Calculated properties

MgZnO2 (R-3m, no. 166) (uniaxial strain ε = +1.2% along [0001]) was studied in PBE+D3, where its volume equals 10 Å³/atom. Within r2SCAN meta-GGA, GeZrO3 (P4mm, no. 99) is found to have a density of 5.012 g/cm³, a mean distance to the nearest neighbour of 2.048 Å, a lattice constant a of 4.009 Å, a lattice constant c of 4.366 Å and a mean distance from the Ge site to its 4 nearest neighbours of 2.282 Å.